Simulation summary

compound, symmetry, method, remark, softest optical mode frequency at q = 0 (negative if unstable) [1/cm]
CrVF6, R-3, PET-OMat-S (machine-learned potential), -, 112.0
tetragonal V₂CoNi₃, #123, PBEsol, -, 111.8
orthorhombic Co₆In₅Al, #65, MACE-MPA-0 (machine-learned potential), -, 85.69
tetragonal Ti₂MoIr₂CoAl₂, #115, r²SCAN, doubtful, 118.1